Simulation summary

Si-site Ti (TiSi) in 4H-SiC (global-minimum configuration found for each charge state) was studied in DFT-HSE06 (remark: not checked against measurements), where its relaxation volume (charge -1, Fermi level at the valence band top) equals 7.5 Å³, its relaxation volume (charge -1, Fermi level at the conduction band bottom) equals 7.1 Å³, its slope of the formation energy with tensile biaxial strain in the (001) plane (charge -1, Fermi level at the valence band top) equals -209 meV/%, its slope of the formation energy with tensile strain under uniaxial stress along [100] (charge -1, Fermi level at the valence band top, minimum over orientations) equals -91 meV/% and its slope of the formation energy with tensile strain under uniaxial stress along [100] (charge -1, Fermi level at the valence band top, maximum over orientations) equals -65 meV/%. Within r²SCAN+rVV10, a free-standing (110) film of 13 cation layers cut from anatase (I41/amd) TiO2 (bare) (remark: not checked against measurements) is found to have a mean bond length in cation layer 1 (counted from the surface, mean of both faces) of 1.812 Å, a mean bond length in cation layer 2 (counted from the surface, mean of both faces) of 1.959 Å, a mean bond length in cation layer 3 (counted from the surface, mean of both faces) of 1.930 Å, a mean bond length in cation layer 4 (counted from the surface, mean of both faces) of 1.952 Å, a mean bond length in cation layer 5 (counted from the surface, mean of both faces) of 1.940 Å and a mean bond length in cation layer 6 (counted from the surface, mean of both faces) of 1.949 Å. The F-Al pair (Fᵢ–Al_Hf) in monoclinic HfO₂ (charge -2, on the O site with 3 Hf at 2.04 to 2.14 Å, atom: F with 3 Hf at 2.14 to 2.49 Å, 7 O at 2.37 to 2.75 Å and 1 Al at 2.68 Å, part of the defect) was studied in HSE06 ΔSCF on r²SCAN geometries (remark: such values missed their lab check, which had only other elements), where its core-level F 1s binding-energy shift (relative to F on O's site at charge +1) equals -2.09 eV. MoOI₄(a) → MoI₄(a) + O(a) on the Si-terminated (112) face of the tetragonal polymorph of MoSi₂ was studied in harmonic transition-state theory on rev-vdW-DF2 (remark: this method missed its lab check on barriers; the surface itself rearranges; an earlier saddle may be higher), where its log10 of the forward rate constant in s⁻¹ (200 °C) equals 9.3, its log10 of the forward rate constant in s⁻¹ (300 °C) equals 9.8 and its log10 of the forward rate constant in s⁻¹ (400 °C) equals 10.1. Within HSE06 ΔSCF on r²SCAN+rVV10 geometries, an O atom (in C4H11O2Si; bonded to C and Si; accepting an H bond from O) of the adsorbed product of the step O-Si(nPr)(OMe)2* + H2O → O-Si(nPr)(OH)(OMe)* + MeOH (earlier: Si(nPr)(OMe)3 binds at O-H and loses OMe as MeOH) on α-cristobalite SiO2(101) with 4.9 single silanols per nm² (coverage 0.61 per nm²) (remark: not checked against measurements; the product may have lower forms) is found to have a core-level O 1s binding-energy shift (relative to O bonded to C and Si in gaseous Si(nPr)(OMe)3) of 0.27 eV. Within r²SCAN-D4//ωB97X-D3(BJ), the gas-phase ion-pair formation e⁻ + GaClBr → GaCl⁺ + Br⁻ + e⁻ (remark: not checked against measurements) is found to have a thermochemical threshold energy at 0 K of 8.25 eV. Ga-site Na (NaGa) in beta-Ga₂O₃ (space group C2/m, no. 12) (charge -1, spin 1/2, on the Ga site with 6 O at a mean 2.00 Å, about C1 symmetry, nucleus: O with 2 Ga at 1.90 to 2.05 Å and 1 Na at 2.28 Å, with the most spin) was studied in PBEsol on HSE06 geometries, where its isotropic ¹⁷O hyperfine coupling a equals -24.7 MHz, its axial ¹⁷O hyperfine coupling b (A∥ = a + 2b) equals -81.7 MHz, its quadrupole coupling eQVzz/h of ¹⁷O equals -7.33 MHz and its net spin on the atom (in its Voronoi cell) equals 0.564 electrons. The etch step *AlH + *H → AlH2(g) (the Al is an adatom, and takes H from the terrace) on Al(111) at a terrace loading of 0.9 H/nm² (in-plane supercell area: 1.10 nm2) was studied in r²SCAN+rVV10 (remark: not checked against measurements; the initial surface has a lower form), where its reaction energy (to the adsorbed products, before desorption) equals -0.63 eV. Within DFT-HSE06, Heusler Ni₂ZrIn (space group Fm3̄m, no. 225) (r²SCAN geometry) is found to have a product ρλ of resistivity and mean free path (constant mean free path) of 11.6 ×10⁻¹⁶ Ω m². perovskite CaTiO3 with 2 La for Ca and 2 Sc for Ti in 8 formula units (one quasi-random cell, stress-free, space group P1, pseudocubic axes a ≤ b ≤ c) was studied in DFT (LDA) (remark: not checked against measurements; the perovskite cell's tilts and polarity may come from its cation order), where its mean bond angle at the anions that join octahedra equals 152.3 degrees and its largest deviation of a cell angle from 90° equals 0.9 degrees. Within r²SCAN on r²SCAN+rVV10 geometries, a surface Si atom (bonded to 3 Si, and to Br and Ti of the adsorbate; 0.6 Å below the adsorbate-free surface's top heavy atom; one of 2 alike) beside reacted TiBr4 (split into Br3Ti (on Si) and Br (on Si)) on Si(100)-p(2×2) (clean, buckled dimers) (surface concentration Γ = 0.85 nm⁻²) (remark: other products may be lower) is found to have a Bader charge of Si (ground state) of 0.09 e, a Bader charge of Si (with the core hole, counting its charge) of -0.85 e and a range of the initial-state Si 2p3/2 shifts over the like atoms (highest less lowest) of 0.12 eV. Within r²SCAN + transition-state theory with r²SCAN vibrations, the Si atom adsorbed on Pt-terminated Pt₂Si(101) (I4/mmm phase) (without reconstruction, thermodynamically most stable termination) (remark: this method missed its lab check on pure metals' adatoms; this ideal face wouldn't be stable in equilibrium) is found to have a log10 of the defect's own diffusion coefficient in cm²/s at 300 °C (across [010]) of -5.9, a log10 of the surface mass-transport diffusivity δD in cm³/s at 100 °C (across [010], stoichiometric crystal) of -29.2, a log10 of the surface mass-transport diffusivity δD in cm³/s at 300 °C (across [010], stoichiometric crystal) of -22.6 and a log10 of the surface mass-transport diffusivity δD in cm³/s at 400 °C (across [010], stoichiometric crystal) of -20.7. Within optB88-vdW//rev-vdW-DF2, NH₂N* dissociation to NH₂* + N* at the (111) surface of molybdenum (remark: the same calculation in rev-vdW-DF2 missed its lab check) is found to have an activation barrier from the adsorbed reactant of 0.25 eV. Within LAK on r²SCAN geometries, the metal atom (of those within 4 Å) whose 1s level changes most at interstitial H (charge +1) in amorphous In-Zn-O with In:Zn = 1:3 (remark: such values missed their lab check; a learned potential made the glass; some sites include a lasting rearrangement of the glass) is found to have a size of the quadrupole coupling C_Q of ⁶⁷Zn (mean over 15 sites where that is Zn) of 25.2 MHz, a size of the quadrupole coupling C_Q of ⁶⁷Zn (lowest of 15 sites where that is Zn) of 7.8 MHz, a size of the quadrupole coupling C_Q of ⁶⁷Zn (highest of 15 sites where that is Zn) of 42.9 MHz and a scatter (1σ) of the size of the quadrupole coupling C_Q of ⁶⁷Zn (over 15 sites where that is Zn) of 11.1 MHz. Within r²SCAN+rVV10, ZrO₂:Ga (6.25 cat%) in the monoclinic P21/c phase with compensating V_O on 1.56% of sites (coherent with the (111) plane of the polar phase at +3% biaxial strain, in its own most stable orientation, one SQS supercell (Zr₃₀Ga₂O₆₃)) is found to have an effective coordination number of Ga of 5.1, a mean bond length of Ga of 1.993 Å, an effective coordination number of Zr of 6.6, a mean bond length of Zr of 2.138 Å, an effective coordination number of O of 3.3 and a mean bond length of O of 2.127 Å. the gas-phase reaction NbCl5 + H2 → NbHCl4 + HCl was studied in ωB97M(2)//PBE0-D3(BJ) (remark: not checked against measurements), where its activation enthalpy at 298 K (one step, from separated reactants) equals 111.7 kJ/mol. Within PBE0-D3(BJ)//ωB97X-D3(BJ), the gas-phase ion-pair formation e⁻ + ZnH(NEtMe) → ZnH⁻ + NEtMe⁺ (rearranged) + e⁻ (remark: not checked against measurements) is found to have a thermochemical threshold energy at 0 K of 7.34 eV. an AbA-BaB-AbA-stacked MoS₂/WS₂/WS₂ heterotrilayer (bottom layer first) (stacking listed bottom to top, anions in uppercase, layers strained to a common in-plane lattice constant) was studied in HSE06 on r²SCAN+rVV10 geometries (remark: not checked against measurements), where its calculated band gap equals 1.45 eV. Within r²SCAN+rVV10, a Hf atom (in C10H10Hf; bonded to 8 C, and to 4 W of the surface) of reacted HfCp2Me2 (split into C10H10Hf (on W) and 2 × CH3 (on W)) on bare W(110) surface (surface concentration Γ = 0.88 nm⁻²) (remark: other products may be lower) is found to have a shortest bond length Hf-C of 2.44 Å, a longest bond length Hf-C of 2.71 Å, a shortest bond length Hf-W (to the surface) of 2.88 Å, a longest bond length Hf-W (to the surface) of 3.26 Å and a height above the adsorbate-free surface's top heavy atom of 2.4 Å. the reaction 3 MoBr4(g) + 1/2 Si2Cl6(g) + 15/2 H2(g) → Mo3Si(s) + 12 HBr(g) + 3 HCl(g) was studied in ωB97M(2) with measured sublimation enthalpies and rev-vdW-DF2's formation energy of the solid (remark: the same calculation in ωB97M-V missed its lab check), where its reaction enthalpy at 298 K equals 1.28 eV. a single Ru adatom on Ta(110) with 0.25 ML Zr substituted into the top layer was studied in r²SCAN+rVV10 (remark: not checked against measurements; the slab's magnetism may be an artefact; the added element's arrangement is assumed), where its hopping diffusion barrier in the easiest direction equals 1.389 eV. yttrium-doped tetragonal HfO₂ (P42/nmc), 6.25% of cation sites, with O vacancies on 1.56% (compensating) plus 3.12% (uncompensated) of O sites (fully relaxed Hf₃₀Y₂O₆₁ supercell, one special quasi-random structure) was studied in DFT-r2SCAN (remark: not checked against measurements), where its shortest edge of the pseudocubic cell equals 5.078 Å, its middle edge of the pseudocubic cell equals 5.078 Å and its longest edge of the pseudocubic cell equals 5.176 Å. The reaction O-H* + Ru(cymene)(chd) → O-Ru(cymene)(chd·H)* (Ru(cymene)(chd) = (1,3-cyclohexadiene)(p-cymene)ruthenium) on Cu₂O(100) with 5.6 bridging OH/nm² (model of native copper oxide) (supercell area 1.43 nm², p_gas = 10 Pa) was studied in transition-state theory on r²SCAN+rVV10 (remark: this method missed its lab check on sticking probabilities; a lower path may exist; crowded by its periodic images; the product can fall back, so it assumes a further step that takes 1 s), where its log10 of the net rate per site in s⁻¹, ignoring competing reactions (150 °C) equals -10.2, its log10 of the net rate per site in s⁻¹, ignoring competing reactions (250 °C) equals -11.0, its log10 of the net rate per site in s⁻¹, ignoring competing reactions (350 °C) equals -11.9 and its log10 of the net rate per site in s⁻¹, ignoring competing reactions (450 °C) equals -12.5. Within ωB97M-V/C-PCM//B3LYP-D4, the Sn(OH)₃-NHSn(OH)₃ + HF₂⁻ reaction in water (Sn–N cleavage, cluster model of an oxidized Sn nitride surface) (3 extra explicit H2O, [etchant] = 1 M, incoming ligand coordinates to the metal first) (remark: this method missed its lab check; the change with temperature is unreliable; the metal has fewer neighbors than in many solids, so may react far more easily than its film; the metal may hold too few waters; ωB97M-V's barriers on metals are below measured ones; forms with a further bridge, which can be much lower, were left out) is found to have a log10 of the Eyring rate per bond in s⁻¹ (80 °C, 1 mol/L of etchant) of 3.1.